compound, case, functional, remark, bond dissociation energy at 0 K [eV]
dissociation of SnF(NH2) into Sn(NH2) and F in the gas phase, -, B2GP-PLYP-D3(BJ)//ωB97X-D3(BJ), not checked against measurements, 5.21
gas-phase dissociation RuCpMe(CO) → RuCp(CO) + CH3, -, r2SCAN-D4//ωB97X-D3(BJ), not checked against measurements, 2.39
dissociation of MoSCl3 into MoCl3 and S in the gas phase, -, B2GP-PLYP-D3(BJ)//ωB97X-D3(BJ), not checked against measurements, 4.42
dissociation of gaseous CF3CF=CH2 into CF3CFCH and H, "parent molecule: 2,3,3,3-tetrafluoropropene", B2GP-PLYP-D3(BJ)//ωB97X-D3(BJ), not checked against measurements, 4.89